{"formula": "boron nitride", "sg": "F4̄3m", "case": "pure shear stress on the (111) plane in the [11̄0] direction", "xc": "RPBE", "remark": "the same calculation in r2SCAN missed its lab check; the crystal gives way abruptly", "ideal shear strength (first peak of the true stress) [GPa]": 70.2}
{"formula": "*CH₂C(O)CHC(CH₂)O → *CH₂C(O)CHC(CH)O + *H over Ru(101̄1)", "xc": "harmonic transition-state theory on rev-vdW-DF2", "remark": "this method missed its lab check on barriers", "log10 of the forward rate constant in s⁻¹ (200 °C)": 5.8, "log10 of the forward rate constant in s⁻¹ (300 °C)": 7.1, "log10 of the forward rate constant in s⁻¹ (400 °C)": 8.1, "log10 of the backward rate constant in s⁻¹ (300 °C, per site at unit coverages)": 6.7}
{"formula": "an O vacancy in amorphous In2O3", "case": "180-atom sample no. 1", "xc": "DFT-r2SCAN", "remark": "a learned potential made the glass; not checked against measurements; the highest saddle's energy is only estimated; corrected for the glass's own relaxation; a lower path may be missing", "long-range migration barrier from the deepest site (charge +2) [eV]": 0.77}
{"formula": "bare C54 TiSi₂(001) surface", "case": "MoCl5 adsorbed on a full inhibitor layer of butanethiol (bound by BuSH → C4H9S* + H*; 5.1 per nm²), less one molecule per cell,, simulation cell cross-section 1.57 nm²", "xc": "rev-vdW-DF2//r2SCAN+rVV10", "remark": "not checked against measurements; includes a rearrangement of the surface; the slab has a lower form", "molecular adsorption energy (negative if bound) [eV]": -1.81}
{"formula": "In-Ga-O in the amorphous phase (In:Ga at. ratio 1:5)", "case": "Ga atom (bonded to 4 O; 2.75 Å from the defect) at an O vacancy (charge +2; the missing O was bonded to 4 Ga; nearest metals Ga at 2.2 Å, Ga at 2.2 Å, Ga at 2.5 Å, Ga at 2.7 Å and Ga at 3.5 Å)", "xc": "DFT-r2SCAN", "remark": "not checked against measurements; a learned potential made the glass; without the cell's charged background, about 0.2 eV higher per unit of positive charge; with the core hole its sign may differ", "initial-state Ga 1s binding-energy shift (relative to its element's mean in the defect-free film) [eV]": -0.59, "initial-state Ga 1s binding-energy shift (relative to the same atom without the defect) [eV]": -0.40}
{"formula": "wurtzite AlN", "sg": "P63mc", "case": "C on Al's site, charge +1", "xc": "DFT-PBEsol", "on-site force constant of C (softest direction) [eV/Å²]": 22.0, "on-site force constant of C (intermediate direction) [eV/Å²]": 22.0, "on-site force constant of C (stiffest direction) [eV/Å²]": 23.8}
{"formula": "N-Si2 dangling bond near the polar Al₀.₂₅Ga₀.₇₅N/Si₃N₄ interfaces", "case": "5.5 Å into the amorphous Si3N4 from interface 1, the metal face, (0001), of Al0.25Ga0.75N against Si3N4, total charge 0, reaction: N• + H2 → N-H + H", "xc": "DFT-HSE06", "remark": "one path at one site in one model; an end point may not be fully relaxed; more than one step, with one saddle converged; the path dips below its end; not checked against measurements", "reverse barrier [eV]": 1.17}
{"formula": "amorphous InGaZnO_x (In/Ga/Zn molar ratio 5/1/6)", "case": "O atom (neighbours Ga at 1.94 Å (which has 4 O), Zn at 1.99 Å (4 O), Zn at 2.00 Å (4 O), Zn at 2.10 Å (4 O); 2.54 Å from the defect) at interstitial H (charge 0; as H on metal; nearest metals Ga at 1.8 Å, Zn at 2.6 Å, Zn at 2.7 Å, Ga at 2.7 Å and In at 3.1 Å)", "xc": "LAK on r2SCAN geometries", "remark": "a learned potential made the glass; this form is never the stable one in HSE06", "isotropic ¹⁷O hyperfine coupling [MHz]": -32.2, "principal ¹⁷O hyperfine value (smallest in size) [MHz]": -21.1, "principal ¹⁷O hyperfine value (middle in size) [MHz]": -21.3, "principal ¹⁷O hyperfine value (largest in size) [MHz]": -54.3}
{"formula": "gas-phase reaction Zr(MeCp)2Me(OMe) + HF → Zr(MeCp)2F(OMe) + CH4", "xc": "r2SCAN-D4//PBE0-D3(BJ)", "remark": "not checked against measurements", "reaction enthalpy at 298 K [kJ/mol]": -219.4}
{"formula": "the gas-phase dissociative ionization e⁻ + ZrCl4(AsH3) → ZrCl3(AsH3)⁺ + Cl + 2 e⁻", "xc": "PBE0-D3(BJ)//ωB97X-D3(BJ)", "remark": "not checked against measurements", "thermochemical threshold energy at 0 K [eV]": 11.13}
{"formula": "reaction TaCp(CO)4* → TaCp(CO)3* + CO* on Al-terminated Al3Ta(110) precovered with 17.2 Al per nm²", "case": "cell cross-section 1.86 nm^2", "xc": "rev-vdW-DF2", "Ta-C distance in the transition state (breaking bond) [Å]": 2.39, "magnitude of the transition state's imaginary frequency (rigid slab) [cm-1]": 173, "net Bader charge on the adsorbate in the transition state [e]": -1.49, "zero-point correction to the forward barrier [eV]": 0.00}
{"formula": "CH₃NH(ads) on β-Mo₂N(001) (Mo/N-term.)", "xc": "r2SCAN+rVV10//rev-vdW-DF2", "remark": "the same calculation in rev-vdW-DF2 missed its lab check", "formation energy (against CH4(g), NH3(g) and H2(g)) [eV]": -0.14}
{"formula": "monoclinic hafnium oxide", "sg": "P2₁/c", "case": "nitrogen-for-oxygen substitution (N_O), Wyckoff 4e, neighbour shell 3 × Hf + 1 × O, d_avg = 2.19 Å", "xc": "DFT-HSE06", "remark": "a charge may not be stable; the host's gap may be too narrow; not checked against measurements", "transition level above valence band (+3/+2) [eV]": 1.46, "transition level below conduction band (+3/+2) [eV]": 4.23, "transition level above valence band (+2/+1) [eV]": 1.60, "transition level below conduction band (+2/+1) [eV]": 4.09, "transition level above valence band (+1/0) [eV]": 1.76, "transition level below conduction band (+1/0) [eV]": 3.93}
{"formula": "the intermediate in the aqueous cleavage of the Si-N bond of Si(OPO(OH)2)(OH)2-NHSiH3 (a cluster model of nitride in phosphoric acid) by HF", "case": "3 further explicit waters, etchant at 1 mol/L, associative path; at this point: adduct", "xc": "B3LYP-D4/C-PCM", "Si-N distance (bond to the leaving group) [Å]": 1.947, "Si-F distance (new bond) [Å]": 1.722, "angle between the new bond and the bond to the leaving group [degrees]": 178}
{"formula": "a-InGaZnO₄ (low density, 5.53 g/cc)", "case": "O atom (bonded to 1 In, 1 Ga and 1 Zn; 2.95 Å from the defect) at interstitial H (charge -1; as H on metal; nearest metals Ga at 1.6 Å, In at 2.5 Å, In at 2.5 Å, Zn at 2.6 Å and Ga at 2.6 Å)", "xc": "DFT-r2SCAN", "remark": "not checked against measurements; a learned potential made the glass; usually not the lowest form at this charge; without the cell's charged background, about 0.2 eV higher per unit of positive charge; with the core hole its sign may differ", "initial-state O 1s binding-energy shift (relative to its element's mean in the defect-free film) [eV]": -0.36, "initial-state O 1s binding-energy shift (relative to the same atom without the defect) [eV]": -0.11}
{"formula": "the gas-phase dissociative electron attachment e⁻ + AlH2Et → AlHEt⁻ + H", "xc": "r2SCAN-D4//ωB97X-D3(BJ)", "remark": "not checked against measurements", "thermochemical threshold energy at 0 K [eV]": 2.57}